Simulation summary

r2SCAN gives TaNb14Rh in P4/mmm a real part of the dielectric constant at a wavelength of 633 nm of -8.2 and an ε″(633 nm) of 27.

r2SCAN+rVV10 predicts that Fe(C3H6O)2(SCN)2 in P-1, no. 2 has an elastic tensor component C44 of 3.4 GPa, an elastic tensor component C55 of 5.4 GPa, an elastic tensor component C66 of 4.2 GPa, an elastic tensor component C14 of 0.9 GPa, an elastic tensor component C15 of -2.1 GPa and an elastic tensor component C16 of -2.4 GPa.

r2SCAN+U predicts that SrFeF5 in Immm, no. 71 has a Sr-site V_zz of 7.90 ×10²¹ V/m², an EFG asymmetry parameter η at the Sr site of 0.11, an absolute value of eQV_zz/h at the strontium nucleus of 58.2 MHz, a highest Sr NQR frequency of 9.70 MHz, a Fe-site V_zz of -6.08 ×10²¹ V/m² and an EFG asymmetry parameter η at the Fe site of 0.69.

r2SCAN gives V3Rh2Ir3 in Immm, no. 71 an average Bader charge of V of 1.25 e, an average Bader charge of Rh of -0.40 e and an average Bader charge of Ir of -0.99 e.

r2SCAN predicts that AcRhRuO6 in P312, no. 149 has an average Bader charge of Rh of 1.63 e, an average Bader charge of Ac of 2.42 e, an average Bader charge of Ru of 2.12 e and an average Bader charge of O of -1.03 e.

r2SCAN predicts that LaNiBi in F-43m, no. 216 has a formation energy per atom of -0.76 eV/atom.

r2SCAN predicts that Ca3Ge in Cmcm has an elastic tensor component C44 of 14.5 GPa, an elastic tensor component C55 of 25.9 GPa and an elastic tensor component C66 of 21.6 GPa.

r2SCAN gives ordered Mg0.5Zn1.5Au in Immm, no. 71 a Fermi-level DOS including spin-orbit effects of 0.28 per eV per atom.

r2SCAN gives Pd6Pt2Al in P4_2/mnm, no. 136 a Pd 4d electron count per atom (filled states) of 9.3, a band center ε_4d − E_F of occupied Pd states of -2.76 eV, a Pt 5d electron count per atom (filled states) of 9.0, a band center ε_5d − E_F of occupied Pt states of -3.10 eV, an Al 3p electron count per atom (filled states) of 2.0 and a band center ε_3p − E_F of occupied Al states of -4.31 eV.

HSE06 gives Ba4Mn3ZrO12 in R-3m a calculated direct gap E_g^dir of 3.90 eV.

r2SCAN+rVV10 gives Na2Pt(OH)6 in P-3, no. 147 a VB1–VB2 splitting of 0.22 eV.

r2SCAN gives Sn5Bi in P6/mmm, no. 191 a ρλ along the worst axis of 9.13 ×10⁻¹⁶ Ω m².

r2SCAN + SOC predicts that ordered Na0.5Li0.5H in R-3m, no. 166 has a SOC-induced valence-band spin splitting of 0.00 meV, a valence-band spin-splitting constant of 0.00 eV Å, a spin-splitting energy ΔE (CB) of 0.00 meV and a spin-splitting parameter α of the conduction band of 0.00 eV Å.

r2SCAN gives Dy3(SeO3)4F in P63mc an average Bader volume per Dy atom of 12.8 Å³, an average Bader volume per Se atom of 18.2 Å³, an average Bader volume per O atom of 14.3 Å³ and an average Bader volume per F atom of 12.2 Å³.

r2SCAN predicts that ZrNi2Zn20 in Fd-3m, no. 227 has a density of states at the Fermi level of 0.29 per eV per atom.

r2SCAN+rVV10 gives BAsO3 in P-1, no. 2 a volume per atom of 12.3 A^3/atom.